Computed values

At the rev-vdW-DF2 level, an isolated sheet of 1T-hafnium diselenide (space group #164) (1 layer) shows a hole effective mass m_h* harmonically averaged over directions of 0.173 m_0. At the r²SCAN level, a sheet of HfNI (space group R-3m) (2 layers) shows a hole effective mass m_h* harmonically averaged over directions of 0.439 m_0. According to WC, tetragonal Ag2TlInI4 (space group #97) has a hole effective mass m_h* harmonically averaged over directions of 0.386 m_0 and an alloy formation enthalpy from the I4/mcm parent compounds AgTlI2 and AgInI2 of 0.414 meV atom⁻¹. According to GGA-PBE, monoclinic cadmium metastannate (CdSnO3) (space group #12) (remark: doubtful) has a hole effective mass m_h* harmonically averaged over directions of 1.488 m_0. According to GGA-PBE, La2YScO6 (space group Cm) (remark: doubtful) has a hole effective mass m_h* harmonically averaged over directions of 2.452 m_0. According to PBE+D3(BJ), an isolated sheet of monoclinic Hf3ZrSSe7 (space group #8) (2 layers) has a hole effective mass m_h* harmonically averaged over directions of 0.187 m_0. According to LDA, a sheet of MoTeSe (space group C2/m) (1 layer) has a hole effective mass m_h* harmonically averaged over directions of 0.674 m_0. According to GGA-PBEsol, Sc4InN5 (space group Immm) has a hole effective mass m_h* harmonically averaged over directions of 0.459 m_0, a shear modulus (VRH average) of 143.2 GPa, a Young's modulus (Voigt–Reuss–Hill average) of 349.8 GPa, a Poisson's ratio (Hill) of 0.221 and a v_L (polycrystal) of 8.689 km s⁻¹. According to GGA-PBEsol, tetragonal AlInGa6As8 (space group #121) has a hole effective mass m_h* harmonically averaged over directions of 0.103 m_0. According to PBE+D3(BJ), an isolated sheet of rhombohedral ordered In0.5Ga0.5S (space group #160) (1 layer) has a hole effective mass m_h* harmonically averaged over directions of 3.614 m_0. According to GGA-PBE, triclinic ordered Hf0.25Zr0.75O2 (space group #1) (remark: doubtful) has a hole effective mass m_h* harmonically averaged over directions of 2.485 m_0. At the rev-vdW-DF2 level, monoclinic GeSb2SeTe3 (space group #8) (remark: doubtful: the gap is so narrow that the bands may be inverted) shows a hole effective mass m_h* harmonically averaged over directions of 0.105 m_0. According to r2SCAN+rVV10, an isolated sheet of orthorhombic H2CrO2 (space group #36) (1 layer) (remark: not the ground state; doubtful) has a hole effective mass m_h* harmonically averaged over directions of 2.299 m_0. According to PBE+D3, SiGe3As4O2 (space group P1) has a hole effective mass m_h* harmonically averaged over directions of 0.377 m_0 and an alloy formation enthalpy from the Cmc21 parent compounds Si2As2O and Ge2As2O of -4.299 meV atom⁻¹. At the r2SCAN+D3(BJ) level, an isolated sheet of monoclinic W2SSe2Te (space group #8) (2 layers) (remark: doubtful) shows a hole effective mass m_h* harmonically averaged over directions of 0.472 m_0. According to AM05, monoclinic YInHf2O7 (space group #5) (remark: doubtful) has a hole effective mass m_h* harmonically averaged over directions of 2.961 m_0.